DFT results

CHCHC/Co(0001) adsorption system / rev-vdW-DF2 / minimum bond length from adsorbed-species carbon to surface cobalt 1.85 Å / max. C-C bond length (adsorbate) 1.44 Å / longest C-H bond length in the adsorbate 1.11 Å